DFT results

| compound | space group | system | method | remark | result |
|---|---|---|---|---|---|
| In5GaAs2Sb4 | Pm, #6 | under uniaxial strain of +1% in the [010] direction, other dimensions fixed | DFT-PBEsol | doubtful | average DOS within approximately ±0.4 eV of the Fermi level 0.475 states/eV per atom |
| MnCo2Ni9 | P4/mmm, #123 | under 4 GPa pressure | DFT-HSE06 | doubtful | average DOS within approximately ±0.4 eV of the Fermi level 0.307 states/eV per atom |
| WSnS4 | Pmmn, #59 | - | DFT-r2SCAN | - | average DOS within approximately ±0.4 eV of the Fermi level 0.317 states/eV per atom |
| RuCoPbO6 | P312, #149 | - | r2SCAN-L | - | average DOS within approximately ±0.4 eV of the Fermi level 0.463 states/eV per atom; spin polarization near E_F 37.92 %; highest spin moment of any atom 0.932 μ_B |
| Zr2FeIn3 | P6_3/mmc, #194 | - | DFT-HSE06 | not the ground state | average DOS within approximately ±0.4 eV of the Fermi level 0.457 states/eV per atom; spin polarization near E_F -19.34 % |
| Ca3Ni7SiGe | R3m, #160 | - | DFT-HSE06 | - | average DOS within approximately ±0.4 eV of the Fermi level 0.361 states/eV per atom |
| Ti2Fe2Ir4CoNi3Ga4 | Fmm2 | - | DFT-r2SCAN | - | average DOS within approximately ±0.4 eV of the Fermi level 0.452 states/eV per atom; spin polarization near E_F -4.28 %; highest spin moment of any atom 2.943 μ_B |
| Ti3VC2P2 | P3m1 | - | DFT-r2SCAN | - | average DOS within approximately ±0.4 eV of the Fermi level 0.442 states/eV per atom |
| TaW2MoSe8 | Imm2, #44 | - | rev-vdW-DF2 | - | average DOS within approximately ±0.4 eV of the Fermi level 0.344 states/eV per atom |
| AgFe2SbTe4 | Fmm2, #42 | - | r2SCAN+rVV10 | not the ground state | average DOS within approximately ±0.4 eV of the Fermi level 0.570 states/eV per atom; spin polarization near E_F -40.24 %; highest spin moment of any atom 3.302 μ_B |
| NbRu3O8 | C2/m, #12 | under biaxial strain of +2% in the (001) plane, other dimensions fixed | DFT-PBEsol | - | average DOS within approximately ±0.4 eV of the Fermi level 0.738 states/eV per atom; E(ε) − E(0) 14.59 meV per atom; half-trace of the in-plane stress tensor (compression negative) 10.84 GPa |
| Zr7W6O30 | P3, #143 | lattice fixed to that of Ti7W6O30 | BLYP | - | average DOS within approximately ±0.4 eV of the Fermi level 0.236 states/eV per atom |
| Ga6IrTeSe | P-6, #174 | - | DFT-PBEsol | doubtful | average DOS within approximately ±0.4 eV of the Fermi level 0.331 states/eV per atom |
| NbMoAs4 | P2/m, #10 | [010], [001] shear strain component = +1.5% | DFT-HSE06 | - | average DOS within approximately ±0.4 eV of the Fermi level 0.238 states/eV per atom; E(ε) − E(0) 1.472 meV per atom; shearing stress (τ) 1.848 GPa |
| Mn3NP | Cmcm, #63 | ferromagnetic | OFR2 | - | average DOS within approximately ±0.4 eV of the Fermi level 0.678 states/eV per atom; spin polarization near E_F -17.74 %; highest spin moment of any atom 2.526 μ_B |
| CuAuLi8 | I4_1/a, #88 | +1% biaxial strain parallel to (001) | WC | - | average DOS within approximately ±0.4 eV of the Fermi level 0.372 states/eV per atom |
| Al7InP8 | P-3m1, #164 | - | DFT (LDA) | - | average DOS within approximately ±0.4 eV of the Fermi level 0.220 states/eV per atom |
| BaSrCo4P8 | P4/mmm, #123 | +3% biaxial strain parallel to (001) | DFT-PBEsol | - | average DOS within approximately ±0.4 eV of the Fermi level 0.551 states/eV per atom; half-trace of the in-plane stress tensor (compression negative) 6.087 GPa |
| Ni6SiGe | I4/mmm, #139 | - | DFT-r2SCAN | - | average DOS within approximately ±0.4 eV of the Fermi level 0.624 states/eV per atom |
| TaTiW2 | P4/mmm, #123 | - | DFT-PBEsol | - | average DOS within approximately ±0.4 eV of the Fermi level 1.145 states/eV per atom; energy relative to the Fm-3m ordering 13.71 meV per atom |
| HfTa2C | Cmcm, #63 | - | DFT-r2SCAN | - | average DOS within approximately ±0.4 eV of the Fermi level 0.442 states/eV per atom; relative energy vs. the Cmmm ordering with 67% heteroatomic pairs 139.6 meV per atom |
| NbSeS | P-3m1, #164 | P-3m1 atomic arrangement with 25% mixed pairs | MS0 | - | average DOS within approximately ±0.4 eV of the Fermi level 0.526 states/eV per atom |
| Sb3Ga3N5As | P3m1, #156 | under biaxial strain of +1% in the (0001) plane, other dimensions fixed | r2SCAN+rVV10 | - | average DOS within approximately ±0.4 eV of the Fermi level 0.212 states/eV per atom |
| Sr3Cr2O8 | R-3m, #166 | uniaxially strained by +1.5% along [0001] | DFT-r2SCAN | - | average DOS within approximately ±0.4 eV of the Fermi level 0.380 states/eV per atom; spin polarization near E_F 100 %; highest spin moment of any atom 1.002 μ_B; E(ε) − E(0) 1.447 meV per atom; applied uniaxial stress (σ > 0 for tension) 2.320 GPa |
| Zr3Ti3C2N4 | Pmm2, #25 | uniaxially strained by -2.4% along [010] | DFT-r2SCAN | - | average DOS within approximately ±0.4 eV of the Fermi level 0.318 states/eV per atom; E(ε) − E(0) 10.73 meV per atom; applied uniaxial stress (σ > 0 for tension) -13.20 GPa |
| CuIn4AlO8 | F-43m, #216 | - | DFT-r2SCAN | - | average DOS within approximately ±0.4 eV of the Fermi level 0.385 states/eV per atom; highest spin moment of any atom 0.184 μ_B |
| Ru2Pd8Ga | C2/m | - | DFT-r2SCAN | - | average DOS within approximately ±0.4 eV of the Fermi level 1.053 states/eV per atom |
| Nb5Si3 | I4/mcm | - | DFT-HSE06 | - | average DOS within approximately ±0.4 eV of the Fermi level 0.327 states/eV per atom |
| Zn3CdIr4Rh4Al4 | P-43m, #215 | lattice fixed to that of Mg3CdIr4Rh4Al4 | DFT-PBEsol | doubtful | average DOS within approximately ±0.4 eV of the Fermi level 0.353 states/eV per atom |
| Mg6FeCoC8 | P-1, #2 | - | BEEF-vdW | - | average DOS within approximately ±0.4 eV of the Fermi level 0.215 states/eV per atom; spin polarization near E_F -6.05 %; highest spin moment of any atom 1.126 μ_B |
| Ta4Ru2NiAl9 | P4mm, #99 | - | DFT-PBEsol | - | average DOS within approximately ±0.4 eV of the Fermi level 0.680 states/eV per atom |
| Cd6S2SeTe3 | C2/m | - | revTPSS | - | average DOS within approximately ±0.4 eV of the Fermi level 0.249 states/eV per atom |